Calculated properties

Within r²SCAN, Hf$_2$WFe$_5$B$_2$ (space group P4/mbm) is found to have an intraband plasma frequency of 1.14 eV, a Fermi velocity v$_F$ (rms) of 2.61 ×10⁵ m/s, a resistivity–mean free path product (ρλ) of 104 ×10⁻¹⁶ Ω m², a minimum plasma frequency of 1.08 eV, a maximum plasma frequency of 1.17 eV and a ρ × λ (best axis) of 101 ×10⁻¹⁶ Ω m². Within r²SCAN, AuIn8Sn2 (space group C2/m) is found to have an intraband plasma frequency of 6.30 eV, a Fermi velocity v$_F$ (rms) of 9.89 ×10⁵ m/s, a resistivity–mean free path product (ρλ) of 13.1 ×10⁻¹⁶ Ω m², a minimum plasma frequency of 5.29 eV, a maximum plasma frequency of 7.11 eV and a ρ × λ (best axis) of 10.5 ×10⁻¹⁶ Ω m². Within r²SCAN, SrCa2LaCu (space group P4/mmm) is found to have an intraband plasma frequency of 2.75 eV, a Fermi velocity v$_F$ (rms) of 3.12 ×10⁵ m/s, a resistivity–mean free path product (ρλ) of 21.5 ×10⁻¹⁶ Ω m², a minimum plasma frequency of 2.49 eV, a maximum plasma frequency of 3.20 eV and a ρ × λ (best axis) of 16.8 ×10⁻¹⁶ Ω m². Within r2SCAN+rVV10, Ba$_2$GaBi$_3$ (space group Pmm2) is found to have an intraband plasma frequency of 2.93 eV, a Fermi velocity v$_F$ (rms) of 4.90 ×10⁵ m/s, a resistivity–mean free path product (ρλ) of 30.1 ×10⁻¹⁶ Ω m², a minimum plasma frequency of 2.79 eV, a maximum plasma frequency of 3.04 eV and a ρ × λ (best axis) of 27.6 ×10⁻¹⁶ Ω m². La$_8$Mg$_2$In (space group C2/m) was studied in r²SCAN, where its intraband plasma frequency equals 2.27 eV, its Fermi velocity v$_F$ (rms) equals 2.53 ×10⁵ m/s, its resistivity–mean free path product (ρλ) equals 26.0 ×10⁻¹⁶ Ω m², its minimum plasma frequency equals 1.98 eV, its maximum plasma frequency equals 2.50 eV and its ρ × λ (best axis) equals 21.9 ×10⁻¹⁶ Ω m². Within r²SCAN, SrMg9Ag3 (space group C2/m) is found to have an intraband plasma frequency of 4.93 eV, a Fermi velocity v$_F$ (rms) of 6.61 ×10⁵ m/s, a resistivity–mean free path product (ρλ) of 14.7 ×10⁻¹⁶ Ω m², a minimum plasma frequency of 4.76 eV, a maximum plasma frequency of 5.23 eV and a ρ × λ (best axis) of 13.5 ×10⁻¹⁶ Ω m². Within r²SCAN, CaY$_2$Mg (space group P4/mmm) is found to have an intraband plasma frequency of 1.96 eV, a Fermi velocity v$_F$ (rms) of 2.46 ×10⁵ m/s, a resistivity–mean free path product (ρλ) of 37.6 ×10⁻¹⁶ Ω m², a minimum plasma frequency of 1.83 eV, a maximum plasma frequency of 2.20 eV and a ρ × λ (best axis) of 29.6 ×10⁻¹⁶ Ω m². Within r²SCAN, CaCuSi$_2$ (space group P2$_1$/m) is found to have an intraband plasma frequency of 3.64 eV, a Fermi velocity v$_F$ (rms) of 6.99 ×10⁵ m/s, a resistivity–mean free path product (ρλ) of 27.7 ×10⁻¹⁶ Ω m², a minimum plasma frequency of 1.62 eV, a maximum plasma frequency of 5.14 eV and a ρ × λ (best axis) of 14.3 ×10⁻¹⁶ Ω m².